Calculated properties

At the AM05 level, Au$_{4}$Ga$_{3}$Sb$_{3}$ (gold gallium antimonide) in P3m1, trigonal shows a DOS near E$_{F}$ (about ±0.2 eV) of 0.379 states/eV per atom.